Computed values

r²SCAN run on CsRbAlF6 (#156) finished: EFG tensor eigenvalue V_zz for Cs = 2.49 ×10²¹ V/m², η of the EFG at Cs = 0.00, magnitude of the Cs quadrupole coupling constant = 0.207 MHz, highest NQR transition frequency for Cs = 0.044 MHz, EFG tensor eigenvalue V_zz for Rb = 1.41 ×10²¹ V/m², η of the EFG at Rb = 0.00
r²SCAN run on HfRu2Zn (P4/mmm) finished: ħω_p = 5.23 eV, square root of the mean-square Fermi velocity = 4.49 ×10⁵ m/s, product of electrical resistivity ρ and carrier mean free path λ = 8.89 ×10⁻¹⁶ Ω m², ω_p,min = 5.07 eV, Drude plasma energy (maximum over directions) = 5.53 eV, product of bulk resistivity and mean free path (ρ_0λ) along the optimal axis = 8.71 ×10⁻¹⁶ Ω m²